Formula  Space group  Case  Method  Remark  VBM depth below vacuum [eV]  measured
AlBN2  Cm  (010) surface, 5.4 Å film  DFT (PBE)  -  5.08  -
rock-salt NaBr  -  (001) slab, film thickness 9.1 Å  HSE06@PBE  -  7.26  -
Ti$_{2}$LaKO$_{6}$  I$\bar{4}$2m, tetragonal  (100) slab, film thickness 5.5 Å  DFT (LDA)  -  5.41  -
ordered PtSe$_{0.75}$S$_{1.25}$  -  sheet  DFT (PBEsol)  doubtful  5.91  -
SrCa2F6  -  (110) film, about 10 Å thick ({111} on the underlying cubic axes)  DFT (PBE)  -  7.86  -
AlN  Fm$\bar{3}$m, cubic  (001) slab, film thickness 10.1 Å  HSE06+D3(BJ)  -  5.41  AlN (P63mc): ionisation energy = 9.5 eV (air-exposed epitaxial film, unchanged after sputter and anneal, synchrotron ARUPS)
BAs  P$\bar{6}$m2, hexagonal  sheet, 1-layer  rev-vdW-DF2  -  5.06  -
β-HgS  F$\bar{4}$3m, cubic  (110) slab, film thickness 22.9 Å  LAK  -  5.83  HgS (phase not stated): ionisation energy = 5.9 eV (photoelectric threshold)
delafossite CuGaO2  R-3m  (11-20) surface, 5.9 Å film  B3LYP+D3(BJ)  -  5.78  -
alpha-cristobalite GeO$_{2}$  P4$_{1}$2$_{1}$2, tetragonal  (001) slab, film thickness 9.0 Å  DFT (PBE)  -  8.06  -
AuBr  P4$_{2}$/ncm, tetragonal  sheet, layer count 2  HSE06@PBE  -  5.76  -
GeSi$_{2}$N$_{4}$  P2$_{1}$/m, monoclinic  (010) slab, film thickness 7.4 Å  HSE06@PBE  -  6.71  -